Computed values

Within DFT-LDA, SrSnSSe (P4/mmm, tetragonal) is found to have a formation energy per atom of -1.32 eV atom⁻¹. LiAgHgSiSe<sub>3</sub>Te (P1, triclinic) was studied in HSE, where its volume per atom equals 26.4 Å^3/atom. Cr8Al3B (P422) was studied in PBEsol+DMFT, where its largest lasting magnetic moment of any d shell in the paramagnetic regime equals 0.347 μ_B, its max. instantaneous d moment equals 2.048 μ_B and its quasiparticle mass enhancement 1/Z equals 1.389. 211 MAX phase vanadium aluminum carbide ((10-10) biaxial strain, ε = -1.5%) was studied in HSE, where its volume per atom equals 11.3 Å^3/atom. Ag2CdSiS4 (Pmn21) (-1.2% biaxial strain in the (010) plane) was studied in GGA-PBEsol, where its E<sub>strain</sub> equals 1.484 meV/atom and its avg. in-plane stress (+ = tension) equals -0.907 GPa. KNaLiP (R3m) was studied in r²SCAN, where its CBM effective mass equals 0.18 mₑ. Within GGA-PBEsol, RbMgAuSe<sub>2</sub> (P2/c, monoclinic) (remark: doubtful: it relaxed to a cell whose proportions differ from the given one's by over 8%) is found to have a total (electronic + ionic) dielectric constant of 12.1. MgWSe<sub>4</sub> (P2/c, monoclinic) was studied in r²SCAN, where its density ρ equals 6.114 g/cm³, its mean nearest-neighbor separation equals 2.459 angstrom, its a-axis lattice constant equals 5.932 angstrom, its b-axis length equals 7.599 angstrom, its unit cell dimension c equals 6.316 angstrom and its interaxial angle β in the conventional cell equals 90.62 degrees. Cu<sub>2</sub>C<sub>4</sub>N<sub>2</sub>H<sub>4</sub>IBr (P1, triclinic) was studied in BEEF-vdW, where its formation energy per atom equals -0.12 eV atom⁻¹. LaInSe<sub>2</sub> (Pmn2<sub>1</sub>, orthorhombic) was studied in r²SCAN, where its hole eff. mass (directional harmonic avg.) equals 0.320 mₑ. Within GGA-PBEsol, Ca<sub>2</sub>PtO<sub>4</sub> (Pbam, orthorhombic) is found to have a computed band gap of 0.99 eV. Within HSE, Cd<sub>2</sub>SnSSe<sub>2</sub> (P3m1, trigonal) (cell parameters taken from Cd<sub>2</sub>ZnSSe<sub>2</sub>) is found to have a computed band gap of 1.04 eV. Within SevenNet-0 (machine-learned potential), Sr3InO (Pm-3m) (remark: without LO-TO splitting) is found to have a highest phonon wavenumber at q = 0 (without LO–TO splitting) of 251 cm^-1. half-Heusler TiIrAs was studied in r²SCAN, where its volume per atom equals 17.2 Å^3/atom. Within PET-OMat-S (machine-learned potential), Rb<sub>2</sub>SCl<sub>6</sub> (Fm-3m, cubic) (under uniaxial strain of +1% in the [111] direction) is found to have an E<sub>strain</sub> of 0.173 meV/atom and a longitudinal stress in uniaxial tension (+) or compression (−) of 0.188 GPa. Within MACE-MPA-0 (machine-learned potential), Ba<sub>4</sub>SeS<sub>2</sub>Te (Pmmm, orthorhombic) (under uniaxial strain of +1% in the [001] direction) is found to have a volume per atom of 37.4 Å^3/atom.